Within HSE12s, the (110) facet of tetragonal WFe<sub>5</sub>Al<sub>4</sub> in P4/mmm (8.1 Å thick film) is found to have a calculated band gap of 0.00 eV. The (100) facet of tetragonal Fr<sub>2</sub>NbSeBr<sub>5</sub> in I4mm (11.3 Å thick film) was studied in r2SCAN+SOC (remark: doubtful: it includes the strain energy of another functional's geometry), where its surface energy equals 0.10 J/m². The (001) facet of orthorhombic NbPtSi in Pnma (14.7 Å thick film) was studied in GGA-PBEsol, where its density of states within about 0.2 eV of the Fermi level equals 0.663 states/eV per atom. Within r2SCAN meta-GGA, Ag2Hg6BiSbO12 in R-3 (remark: doubtful: two programs disagree under PBEsol) is found to have a Poisson's ratio (Hill average) of 0.320, a transverse speed of sound in a polycrystal of 1.556 km/s and an elastic Debye temperature of 206.7 K.